## TaPdPt2 (I4/mmm)
PBEsol with the coupling to phonons, with spin-orbit coupling results
electronic specific heat coefficient γ including spin-orbit coupling: 4.03 mJ/(mol K²)

## OsSb3 (Im-3)
PBEsol with the coupling to phonons, with spin-orbit coupling results
electronic specific heat coefficient γ including spin-orbit coupling: 15.92 mJ/(mol K²)